Calculated properties

Calculations on monoclinic Sn3In7 (C2/m, No. 12) with r2SCAN yield an E_form of 0.06 eV/atom. Calculations on monoclinic Cu3O4 (P2_1/c, No. 14) with r2SCAN yield an E_form of -0.67 eV/atom.